{"formula": "Cd2Ge2PBi2As", "sg": "P1", "xc": "r2SCAN meta-GGA", "density of states within about 0.4 eV of the Fermi level [states/eV per atom]": 0.100}
{"formula": "Li3NpS4", "sg": "Fmmm", "xc": "DFT (PBEsol)", "density of states within about 0.4 eV of the Fermi level [states/eV per atom]": 0.574, "spin polarisation near the Fermi level [%]": 99.75, "largest spin moment on one atom [μB]": 2.184}
{"formula": "W3GaC2", "sg": "P63/mmc", "case": "-0.8% biaxial strain in the (0001) plane", "xc": "HSE06 hybrid DFT", "density of states within about 0.4 eV of the Fermi level [states/eV per atom]": 0.477}
{"formula": "N4Sc3Ti", "sg": "P2/c", "xc": "DFT (PBEsol)", "density of states within about 0.4 eV of the Fermi level [states/eV per atom]": 0.209}
{"formula": "Rh6FeCuGa8", "sg": "I4/mmm", "xc": "N12", "density of states within about 0.4 eV of the Fermi level [states/eV per atom]": 0.411, "spin polarisation near the Fermi level [%]": 1.05, "largest spin moment on one atom [μB]": 1.292}
{"formula": "C10H8Cl2AgI2N2", "sg": "P-1", "xc": "HSE06+D3(BJ)", "remark": "doubtful: a missing or small moment may come from starting with too little spin, or none", "density of states within about 0.4 eV of the Fermi level [states/eV per atom]": 0.102}
{"formula": "LaMnNSi", "sg": "P4/nmm", "case": "no spin", "xc": "DFT (PBEsol)", "density of states within about 0.4 eV of the Fermi level [states/eV per atom]": 0.723, "energy relative to the ferromagnetic start [meV per Mn atom]": 138.9}
{"formula": "Cd2HgMg2S4Se", "sg": "Imm2", "xc": "r2SCAN meta-GGA", "density of states within about 0.4 eV of the Fermi level [states/eV per atom]": 0.115}
{"formula": "rock-salt NiO", "case": "spins ferromagnetic", "measured": "NiO (Fm-3m): ordered moment = 2 μB (for Ni, bulk)", "xc": "DFT (PBEsol)", "density of states within about 0.4 eV of the Fermi level [states/eV per atom]": 0.850, "spin polarisation near the Fermi level [%]": -20.45, "largest spin moment on one atom [μB]": 1.018}
{"formula": "AlFe14Mn", "sg": "Cmmm", "xc": "optPBE-vdW", "density of states within about 0.4 eV of the Fermi level [states/eV per atom]": 1.066, "spin polarisation near the Fermi level [%]": 24.63, "largest spin moment on one atom [μB]": 2.168}
{"formula": "MoSeTe3Ti", "sg": "P-6m2", "xc": "DFT-LDA", "density of states within about 0.4 eV of the Fermi level [states/eV per atom]": 0.499}
{"formula": "U2CoS5", "sg": "C2/c", "case": "+1.5% biaxial strain in the (001) plane", "xc": "r2SCAN meta-GGA", "density of states within about 0.4 eV of the Fermi level [states/eV per atom]": 0.541, "spin polarisation near the Fermi level [%]": 94.66, "largest spin moment on one atom [μB]": 1.932}